Simulation summary

Co2La (space group Fd-3m), Al_Co defect, 1 in every 16 substituted
functional: DFT (PBEsol)
remark: doubtful
density of states within about 0.4 eV of the Fermi level: 1.293 states/eV per atom
spin polarisation near the Fermi level: -19.08 %
net spin moment of the cell: 2.956 μB

ordered Hf0.5Zr0.5SeTe (space group Pm)
functional: r2SCAN meta-GGA
density of states within about 0.4 eV of the Fermi level: 0.146 states/eV per atom

Ni3Co5Si4 (space group Pm), As_Si defect (site 4 of 4), 1 in every 8 substituted
functional: r2SCAN meta-GGA
density of states within about 0.4 eV of the Fermi level: 0.754 states/eV per atom

Cu5S4 (space group I-42m), neutral Cu vacancy (site 1 of 3), 36-atom cell
functional: optPBE-vdW
density of states within about 0.4 eV of the Fermi level: 0.685 states/eV per atom

PdPtTe3Se, neutral V_Te defect (site 1 of 3) in a sheet, periodic cell with 24 atoms
functional: HISS+SOC
density of states within about 0.4 eV of the Fermi level: 0.294 states/eV per atom

PbPt2Hf (space group P4/mmm)
functional: HSE06 hybrid DFT
density of states within about 0.4 eV of the Fermi level: 0.483 states/eV per atom

Hf3ZrTiN5 (space group R3m)
functional: OFR2
density of states within about 0.4 eV of the Fermi level: 0.331 states/eV per atom

PtRh2Mg (space group P4/mmm), Cu_Rh defect, 1 in every 16 substituted
functional: HISS
density of states within about 0.4 eV of the Fermi level: 0.454 states/eV per atom

ordered In0.5Ga0.5P0.25Sb0.75 (space group R-3m), neutral V_In defect, periodic cell with 32 atoms
functional: r2SCAN meta-GGA
density of states within about 0.4 eV of the Fermi level: 0.477 states/eV per atom

ordered Hf0.5Zr0.25Ti0.25N (space group P3m1), O_N defect (next to 6 Hf), 1 in every 16 substituted
functional: DFT (PBEsol)
density of states within about 0.4 eV of the Fermi level: 0.294 states/eV per atom

A15 Cr3Ge, Ga_Ge defect, 1 in every 8 substituted
functional: r2SCAN meta-GGA
density of states within about 0.4 eV of the Fermi level: 0.708 states/eV per atom

Nb2Ta6CN3 (space group P2/m), neutral Ta_Nb defect, periodic cell with 24 atoms
functional: DFT (PBEsol)
density of states within about 0.4 eV of the Fermi level: 0.383 states/eV per atom

AgRhPd (space group P2/m)
functional: DFT (PBEsol)
density of states within about 0.4 eV of the Fermi level: 1.268 states/eV per atom

Al2Co2RhRuTi2 (space group P-4m2)
functional: SCAN+rVV10
density of states within about 0.4 eV of the Fermi level: 0.258 states/eV per atom
spin polarisation near the Fermi level: 90.68 %
largest spin moment on one atom: 1.009 μB

OsTlOCl4, As substituting for O in a sheet, 1 in 4
functional: MVS
density of states within about 0.4 eV of the Fermi level: 0.367 states/eV per atom

GaRu2Y5 (space group Fmmm), Ge_Ga defect, 1 in every 4 substituted
functional: r2SCAN meta-GGA
density of states within about 0.4 eV of the Fermi level: 0.736 states/eV per atom